{"compound": "MgAg2GeTe4", "space_group": "No. 121", "system": "temperature: 300, bands: hse06, carriers: holes, doping: 19", "method": "r²SCAN's bands fitted to HSE06's (with spin-orbit coupling)", "SOC-included HSE06 gap of the input bands [eV]": 0.60}
{"compound": "ordered Sn0.5Ge0.5Te", "space_group": "No. 160", "system": "temperature: 600, bands: hse06, carriers: electrons, doping: 19", "method": "r²SCAN's bands fitted to HSE06's (with spin-orbit coupling)", "SOC-included HSE06 gap of the input bands [eV]": 0.39}
{"compound": "Se5S", "space_group": "C2", "system": "temperature: 600, bands: hse06, carriers: holes, doping: 19", "method": "r²SCAN's bands fitted to HSE06's (with spin-orbit coupling)", "SOC-included HSE06 gap of the input bands [eV]": 1.99}
{"compound": "In2S3", "space_group": "No. 141", "system": "temperature: 900, bands: hse06, carriers: holes, doping: 19", "method": "r²SCAN's bands fitted to HSE06's (with spin-orbit coupling)", "SOC-included HSE06 gap of the input bands [eV]": 1.87}
{"compound": "RbRaYWO6", "space_group": "F-43m", "system": "temperature: 900, bands: hse06, carriers: electrons, doping: 19", "method": "r²SCAN's bands fitted to HSE06's (with spin-orbit coupling)", "SOC-included HSE06 gap of the input bands [eV]": 3.89}
{"compound": "ordered Sn0.5Si0.5", "space_group": "No. 216", "system": "temperature: 600, bands: hse06, carriers: electrons, doping: 19", "method": "r²SCAN's bands fitted to HSE06's (with spin-orbit coupling)", "SOC-included HSE06 gap of the input bands [eV]": 0.99}
{"compound": "BeTe", "space_group": "No. 216", "method": "r²SCAN's bands fitted to HSE06's (with spin-orbit coupling)", "SOC-included HSE06 gap of the input bands [eV]": 2.39}
{"compound": "ordered LiHf0.5Ti0.5RhGe0.5Si0.5", "space_group": "No. 160", "system": "temperature: 900, bands: hse06, carriers: holes, doping: 19", "method": "r²SCAN's bands fitted to HSE06's (with spin-orbit coupling)", "SOC-included HSE06 gap of the input bands [eV]": 1.87}
{"compound": "TaCu2AgTe4", "space_group": "No. 111", "system": "temperature: 600, bands: hse06, carriers: holes, doping: 19", "method": "r²SCAN's bands fitted to HSE06's (with spin-orbit coupling)", "SOC-included HSE06 gap of the input bands [eV]": 1.52}
{"compound": "rhombohedral BN", "system": "temperature: 300, bands: hse06, carriers: holes, doping: 19", "method": "r²SCAN's bands fitted to HSE06's (with spin-orbit coupling)", "SOC-included HSE06 gap of the input bands [eV]": 5.40}
{"compound": "ordered Na2SnSbI0.5Br0.5", "space_group": "No. 160", "system": "temperature: 600, bands: hse06, carriers: electrons, doping: 19", "method": "r²SCAN's bands fitted to HSE06's (with spin-orbit coupling)", "SOC-included HSE06 gap of the input bands [eV]": 1.07}
{"compound": "Ag2SiTe3", "space_group": "No. 9", "system": "temperature: 600, bands: hse06, carriers: electrons, doping: 19", "method": "r²SCAN's bands fitted to HSE06's (with spin-orbit coupling)", "SOC-included HSE06 gap of the input bands [eV]": 0.83}
{"compound": "PtSiS", "space_group": "No. 198", "system": "temperature: 900, bands: hse06, carriers: holes, doping: 19", "method": "r²SCAN's bands fitted to HSE06's (with spin-orbit coupling)", "SOC-included HSE06 gap of the input bands [eV]": 1.97}
{"compound": "Se2S", "space_group": "No. 5", "system": "temperature: 900, bands: hse06, carriers: electrons, doping: 19", "method": "r²SCAN's bands fitted to HSE06's (with spin-orbit coupling)", "SOC-included HSE06 gap of the input bands [eV]": 2.32}
{"compound": "CoNbGe", "space_group": "No. 216", "system": "temperature: 300, bands: hse06, carriers: holes, doping: 19", "method": "r²SCAN's bands fitted to HSE06's (with spin-orbit coupling)", "SOC-included HSE06 gap of the input bands [eV]": 1.62}
{"compound": "ordered TlIn0.5Al0.5Te2", "space_group": "No. 125", "system": "temperature: 600, bands: hse06, carriers: electrons, doping: 19", "method": "r²SCAN's bands fitted to HSE06's (with spin-orbit coupling)", "SOC-included HSE06 gap of the input bands [eV]": 0.88}